Computed values

Q: What does r2SCAN give for an In atom (bonded to 5 O; 3.41 Å from the defect) at an O vacancy (charge +2; the missing O was bonded to 1 In and 2 Ga; nearest metals Ga at 2.4 Å, Zn at 2.7 Å, Ga at 2.7 Å, In at 2.8 Å and Zn at 2.8 Å) in a-InGaZnO₄ obtained at a quenching rate of 3 K ps⁻¹ (remark: not checked against measurements; a learned potential made the glass; without the cell's charged background, about 0.2 eV higher per unit of positive charge; with the core hole its sign may differ)?
A: The initial-state indium 1s core-electron binding energy minus its mean value in the film without defects is 0.49 eV and the initial-state ΔBE(In 1s) vs. the same atom without the defect is 0.09 eV.